Task: estimate the rSCAN result for A15 Ti3Ir [Pm-3n].
Answer: density of states within about 0.4 eV of the Fermi level 1.249 states/eV per atom

Q: What does OFR2 give for a 2D slab of Nb2Se3?
A: The density of states within about 0.4 eV of the Fermi level is 0.408 states/eV per atom.

Q: What does rVV10 give for YCoAl5 [P4/mmm, No. 123]?
A: The density of states within about 0.4 eV of the Fermi level is 0.311 states/eV per atom.

Task: estimate the HSE06 result for Li incorporated on the Zn sublattice in Sc4Zn [I4/mmm, No. 139] (1 in 5).
Answer: density of states within about 0.4 eV of the Fermi level 1.028 states/eV per atom

Q: What does PBEsol give for Mn substituting for Ti in TiNi2ZnAl4 [C2/m] (1 in 4)?
A: The density of states within about 0.4 eV of the Fermi level is 0.412 states/eV per atom, the spin polarisation near the Fermi level is 6.13 %, the net spin moment of the cell is 1.393 μB and the largest spin moment on one atom is 2.155 μB.

Task: estimate the PBEsol result for Zr incorporated on the Cu sublattice in L21 TiCu2Al (1 in 16).
Answer: density of states within about 0.4 eV of the Fermi level 0.549 states/eV per atom

Q: What does r²SCAN give for Cl incorporated on the Se sublattice (site 1 of 2) in Sc5SbSe4 [C2/m, No. 12] (1 in 12)?
A: The density of states within about 0.4 eV of the Fermi level is 0.579 states/eV per atom.

Task: estimate the r²SCAN result for Co substituting for Mn in Mn2B [I4/mcm] (1 in 16) (remark: doubtful).
Answer: density of states within about 0.4 eV of the Fermi level 0.592 states/eV per atom, spin polarisation near the Fermi level -0.13 %, net spin moment of the cell 7.801 μB and largest spin moment on one atom 2.522 μB

Task: estimate the MS-PBEl result for the neutral Ni vacancy (site 1 of 2) in PtNi2Ga [I-4m2, No. 119] (32-atom cell).
Answer: density of states within about 0.4 eV of the Fermi level 1.122 states/eV per atom

Task: estimate the PBEsol result for Ti3CrPt12 [P4/mmm, No. 123].
Answer: density of states within about 0.4 eV of the Fermi level 0.628 states/eV per atom, spin polarisation near the Fermi level 36.42 % and largest spin moment on one atom 3.122 μB

Q: What does HISS give for Cd incorporated on the Mg sublattice in MgPtAgGa [F-43m, No. 216] (1 in 8) (remark: doubtful)?
A: The density of states within about 0.4 eV of the Fermi level is 0.267 states/eV per atom.

Q: What does HSE06 give for La incorporated on the Y sublattice in Y2PtCu4Ga3 [P-4m2, No. 115] (1 in 8)?
A: The density of states within about 0.4 eV of the Fermi level is 0.420 states/eV per atom.

Task: estimate the PBEsol result for La2Cr2C3 [C2/m, No. 12].
Answer: density of states within about 0.4 eV of the Fermi level 0.656 states/eV per atom

Task: estimate the PBEsol result for Ni2B [Pnma].
Answer: density of states within about 0.4 eV of the Fermi level 0.595 states/eV per atom

Q: What does HSE06 give for Y incorporated on the La sublattice (12-fold site) in La5Ag2Sn [I4/mcm, No. 140] (1 in 20)?
A: The density of states within about 0.4 eV of the Fermi level is 0.925 states/eV per atom.

Task: estimate the HSE06 result for a substitutional Y atom in A7 antimony (6.25% Y).
Answer: density of states within about 0.4 eV of the Fermi level 0.103 states/eV per atom

Q: What does SCAN+rVV10 give for NbS (niobium monosulfide) [P-3m1, No. 164]?
A: The density of states within about 0.4 eV of the Fermi level is 0.601 states/eV per atom.

Q: What does PBEsol give for In incorporated on the Al sublattice in WFe2Al [P4/mmm, No. 123] (1 in 8)?
A: The density of states within about 0.4 eV of the Fermi level is 0.876 states/eV per atom, the spin polarisation near the Fermi level is 40.30 %, the net spin moment of the cell is 7.686 μB and the largest spin moment on one atom is 0.646 μB.

Task: estimate the PBEsol result for Sn incorporated on the Ti sublattice in ZrTi2N [Cmmm, No. 65] (1 in 18).
Answer: density of states within about 0.4 eV of the Fermi level 0.643 states/eV per atom

Task: estimate the HISS result for Sr7In3O2 [P2/m, No. 10].
Answer: density of states within about 0.4 eV of the Fermi level 0.310 states/eV per atom

Q: What does HSE06 give for a neutral Co-on-Au antisite (8-fold site) in CoPdAu2In [P3m1] (30-atom cell)?
A: The density of states within about 0.4 eV of the Fermi level is 0.371 states/eV per atom, the spin polarisation near the Fermi level is -0.64 %, the net spin moment of the cell is 2.194 μB and the largest spin moment on one atom is 2.172 μB.

Task: estimate the r2SCAN+D3(BJ) result for neutral Pd on the Zn site in Ti2PdCu2Zn2 [R-3m, No. 166] (28-atom cell).
Answer: density of states within about 0.4 eV of the Fermi level 0.525 states/eV per atom, spin polarisation near the Fermi level -0.02 %, net spin moment of the cell 4.802 μB and largest spin moment on one atom 0.597 μB

Q: What does BEEF-vdW give for Ag incorporated on the Mo sublattice in MAX-phase Mo2GaC (6.25% Ag)?
A: The density of states within about 0.4 eV of the Fermi level is 0.562 states/eV per atom.

Q: What does HSE06 give for Cu incorporated on the Ni sublattice in FeNiAs [P-62m, No. 189] (1 in 9) (remark: not the ground state)?
A: The density of states within about 0.4 eV of the Fermi level is 0.263 states/eV per atom, the spin polarisation near the Fermi level is 18.50 %, the net spin moment of the cell is 27.62 μB and the largest spin moment on one atom is 3.130 μB.